DFT results

Compound & Method & Remark & Calculated Tauc bandgap E$_g$ [eV] & Refractive index at a wavelength of 633 nm \\
\hline
amorphous tantalum niobium oxide (Nb/(Ta+Nb) = 0.4) & r²SCAN with HSE06's shift & a learned potential made the glass & 4.34 & 2.111 \\